Calculated properties

Q: What does r2SCAN+D3(BJ) give for Y2CI2 (space group P-3m1, #164)?
A: The volume is 27 Å³ per atom.

Q: What does DFT-PBEsol give for MnIr3 (space group Cmcm)?
A: The lattice constant a is 5.376 Å, the lattice constant b is 9.317 Å, the lattice constant c is 4.262 Å, the density is 19.65 g/cm³ and the mean distance to the nearest neighbour is 2.623 Å.

Q: What does TASK give for SrCF (space group C2/m)?
A: The electron effective mass is 0.93 electron masses.

Q: What does DFT-r2SCAN give for NiPd2Fe3 (space group Imma, #74)?
A: The volume is 13 Å³ per atom.

Task: estimate the SevenNet-l3i5 (machine-learned potential) result for AgRbCs4O2Se (space group P4/mmm, #123).
Answer: bulk modulus 20 GPa

Task: estimate the r2SCAN+D3(BJ) result for Au2SnBr8 (space group P-1, #2).
Answer: volume 30 Å³ per atom

Q: What does DFT-HSE06 give for MgBa2B2O6 (space group R-3m, #166)?
A: The calculated smallest direct gap is 6.637 eV.

Task: estimate the DFT-r2SCAN result for AgPd2Mg (space group P4/mmm, #123).
Answer: formation energy -0.4 eV per atom